First-principles data

| Formula | Space group | Method | Remark | Result |
|---|---|---|---|---|
| trigonal Ba₆PtRu₂O₁₂Cl₂ | P3̄m1 | DFT-r2SCAN | - | root-mean-square displacement of barium along the c axis at 298 K 0.108 Å; √⟨u_⊥c²⟩ of Ba at 298 K 0.097 Å; root-mean-square displacement of platinum along the c axis at 298 K 0.083 Å; √⟨u_⊥c²⟩ of Pt at 298 K 0.067 Å; root-mean-square displacement of ruthenium along the c axis at 298 K 0.091 Å; √⟨u_⊥c²⟩ of Ru at 298 K 0.074 Å |
| YNi2B2C | I4/mmm | DFT-r2SCAN | - | α_V/3 at 200 K 6.3 ×10⁻⁶ K⁻¹; α_V/3 at 300 K 7.8 ×10⁻⁶ K⁻¹; α_V/3 at 400 K 8.5 ×10⁻⁶ K⁻¹; α_V/3 at 500 K 9.0 ×10⁻⁶ K⁻¹; α_V/3 at 700 K 9.5 ×10⁻⁶ K⁻¹; α_V/3 at 1000 K 9.9 ×10⁻⁶ K⁻¹ |
| rhombohedral CdAlSbSe | R3m | r²SCAN+rVV10 and r²SCAN | - | average LO phonon energy 26 meV |
| orthorhombic BiIn₂Se₄I | Pnma | r²SCAN+rVV10 | without LO-TO splitting | ω_max(Γ) 222 cm⁻¹ |